Simulation summary

I6MgNaSc [P312, no. 149] was studied in SevenNet-l3i5+D3(BJ) (machine-learned potential), where its B0 equals 22 GPa.

Within DFT (LDA), Nb2Co3NiSi4 [P-4m2] is found to have a B0 of 231 GPa.

Al4As3P [Amm2, no. 38] (in the unit cell of Ga4PAs3) was studied in DFT-r2SCAN, where its B0 equals 82 GPa.

Within DFT-PBEsol, In5AlAs4Sb2 [P3m1] is found to have a B0 of 52 GPa.